DFT results

When Bi3PSe3 (space group P21/m) is calculated with r2SCAN+rVV10, the avg. Bader vol. (Bi) is 25.2 Å3, the avg. Bader vol. (P) is 26.4 Å3 and the avg. Bader vol. (Se) is 33.7 Å3.

When YIr3 (space group R-3m) is calculated with r2SCAN meta-GGA, the avg. Bader vol. (Y) is 14.1 Å3 and the avg. Bader vol. (Ir) is 18.7 Å3.